Computed values

HSE06 gives substitutional Zn on the In site near the amorphous Al<sub>2</sub>O<sub>3</sub>/bixbyite In<sub>2</sub>O<sub>3</sub>(001) interface (in bixbyite In<sub>2</sub>O<sub>3</sub>, 3.9 Å from interface 1) (remark: one site in one model; a metastable level; involves a charge at which the stack's own anions bond to each other; this method missed its lab check) a transition level above valence band of bixbyite In2O3 (+1/0) of 0.98 eV.